compound, space group, functional, result
Mg5(BO3)3F, Pnma, r²SCAN, avg. Bader vol. (Mg) 4.7 Å^3; avg. Bader vol. (B) 1.4 Å^3; avg. Bader vol. (O) 14.3 Å^3; avg. Bader vol. (F) 12.5 Å^3
Ru4InSb12, Im-3, r²SCAN, avg. Bader vol. (Ru) 19.5 Å^3; avg. Bader vol. (In) 24.9 Å^3; avg. Bader vol. (Sb) 25.6 Å^3